Simulation summary

r2SCAN run on orthorhombic Hg2ZnO3 (Cmc21), (100) slab, 15.8 Å thick film finished: electron affinity (EA) = 5.03 eV
r2SCAN run on rhombohedral TaNb5C3 (R3), neutral native tantalum interstitial, calculated in a cell of 36 atoms (remark: doubtful: the average over energy may be far from the value at the Fermi level itself, and can even change the other way) finished: DOS near E_F (about ±0.4 eV) = 0.398 states/eV per atom
PBEsol run on orthorhombic Rb2Cs2Au8AsP3 (C222) (remark: doubtful) finished: 589 nm refractive index = 2.932
r²SCAN+rVV10 run on PdBi2MnO6 (R3), Fe substituting for Mn, 1 in 4 (remark: not the ground state; doubtful: the cells may be in different spin or electronic states, so their differences needn't come from the stated change) finished: net spin magnetisation per cell = 17 Bohr magnetons
LDA run on alpha-V2O5 (Pmmn), (100) surface, 7.1 Å film finished: electron affinity (EA) = 6.00 eV [observed: V2O5 (Pmmn): electron affinity = 6.46 eV]
r²SCAN+D3(BJ) run on hexagonal ScInAl (P-6m2), (11-20) slab, 7.0 Å thick film (remark: doubtful) finished: DOS near E_F (about ±0.2 eV) = 0.662 states/eV per atom
HSE06 run on hexagonal Y3NiGa3Sn2 (P-62m), (10-10) slab, 12.4 Å thick film (remark: doubtful: it includes the strain energy of another functional's geometry) finished: surface energy = 0.85 J/m²
PBEsol run on Sr2LuBiO6 (C2/m), neutral Lu-on-Sr antisite, 30-atom cell, from the pure elements finished: ΔE_f = -1.09 eV
r2SCAN run on cubic Pd6AlIn (Fm-3m) finished: bulk modulus = 171 GPa
LDA run on Mg6MnGa2, (10-10) film, about 14 Å thick (on the ordered crystal's own axes), with Al for the outermost Ga finished: work function Φ = 4.09 eV
MACE-MPA-0 (machine-learned potential) run on tetragonal TiVNi2Ge4 (I4/mmm) finished: G_VRH = 33.92 GPa, Young's modulus (Voigt–Reuss–Hill average) = 94.73 GPa, elastic stiffness constant C11 = 254.7 GPa, elastic stiffness constant C12 = 90.32 GPa, elastic stiffness constant C13 = 122.1 GPa, elastic stiffness constant C33 = 195.4 GPa
r2SCAN run on orthorhombic TiRuGe (Pnma), neutral germanium antisite on the titanium site, 24-site supercell, all Δμ = 0 relative to the elemental phases finished: ΔE_f = 2.73 eV
PBEsol run on tetragonal HfTiNb2Ge2 (I4mm) finished: E_form = -0.62 eV per atom
PBEsol run on tetragonal lithium fluoride (I4/mmm), -1.6% biaxial strain in the (001) plane finished: length of lattice vector a = 2.785 angstrom, length of lattice vector c = 4.049 angstrom
PBEsol run on orthorhombic PdAu2Al6 (Immm), (001) slab, 19.0 Å thick film finished: DOS near E_F (about ±0.2 eV) = 0.414 states/eV per atom
PBEsol run on orthorhombic Co2NiCuAl4 (Amm2), gallium replacing aluminum (site 1 of 2), 1 of 16 replaced finished: substitutional energy = 0.49 eV
PBEsol run on rhombohedral LaY2LuO6 (R3) finished: length of lattice vector a = 5.830 angstrom, length of lattice vector c = 14.91 angstrom
PET-OMat-S (machine-learned potential) run on rhombohedral Ta2W3 (R-3m) finished: volume per atom = 16.9 Å3/atom
HSE06 run on tetragonal YFePdSi2 (I-4m2), (100) slab, 9.9 Å thick film (remark: doubtful: it includes the strain energy of another functional's geometry) finished: surface energy = 1.10 J/m²
SOGGA run on tetragonal Mg5Zn4Al4 (I4/m), (101) slab, 3.8 Å thick film finished: computed VBM–CBM gap = 0.00 eV
r2SCAN run on GaAlSb2 (I-42d) finished: hole conductivity effective mass (directional harmonic mean) = 0.139 m_0
r2SCAN run on rhombohedral Ti4CrCN4 (R-3m), neutral nitrogen antisite on the carbon site, calculated in a cell of 40 atoms finished: DOS near E_F (about ±0.4 eV) = 0.367 states/eV per atom, spin polarization around the Fermi energy = -10.37 %, net spin magnetisation per cell = 8.403 Bohr magnetons, maximum local spin moment = 2.369 Bohr magnetons
HSE06 run on tetragonal CuAl3P2Se2 (P-4m2), sulfur replacing phosphorus, 1 of 8 replaced (remark: doubtful: a missing or small moment may come from starting with too little spin, or none) finished: net spin magnetisation per cell = 0.000 Bohr magnetons, maximum local spin moment = 0.000 Bohr magnetons
HSEsol run on trigonal KRhSe2 (P-3m1) finished: computed VBM–CBM gap = 1.77 eV
PBEsol+DMFT run on trigonal BaMnP2Se8 (P-3) finished: max. long-lived d moment (PM state) = 3.499 Bohr magnetons, largest unscreened (instantaneous) d-shell local moment = 3.699 Bohr magnetons
r2SCAN run on Sn5BiSe6 (C2/m), In substituting for Sn (site 3 of 3), 1 in 20 (remark: doubtful: the cells may differ in a second way, such as a distortion that only some of them made, so their differences needn't come from the stated change) finished: DOS near E_F (about ±0.4 eV) = 0.283 states/eV per atom
r2SCAN run on monoclinic Ag2AlInSe4 (C2) finished: computed VBM–CBM gap = 1.03 eV
r2SCAN run on monoclinic HfTi3N4Se2 (Cm) finished: crystal density = 6.628 g/cc, mean nearest-neighbour (NN) spacing = 2.163 angstrom, length of lattice vector a = 14.18 angstrom, unit-cell edge length b = 3.478 angstrom, length of lattice vector c = 5.997 angstrom, conventional unit cell angle β = 114.8 °
r2SCAN run on monoclinic Y3Pt2Ni (P21/m), calcium replacing yttrium (next to 1 Ni and 6 Pt), 1 of 12 replaced finished: DOS near E_F (about ±0.4 eV) = 0.601 states/eV per atom
HSE06 run on triclinic Ga6AlAs4Sb3 (P1), neutral gallium antisite on the arsenic site (site 3 of 4), calculated in a cell of 28 atoms finished: computed largest eigenvalue gap in the neighborhood of the Fermi level = 0.736 eV, computed gap between the highest occupied and lowest unoccupied levels = 0.000 eV
HSE06 run on tetragonal AgBF5 (P4/n), oxygen replacing fluorine (2-fold site), x_O = 2.5% finished: DOS near E_F (about ±0.4 eV) = 0.163 states/eV per atom
PBEsol run on Cs3RbK2Bi2 (P3m1), neutral K vacancy (9-fold site), 32-atom cell finished: DOS near E_F (about ±0.4 eV) = 1.055 states/eV per atom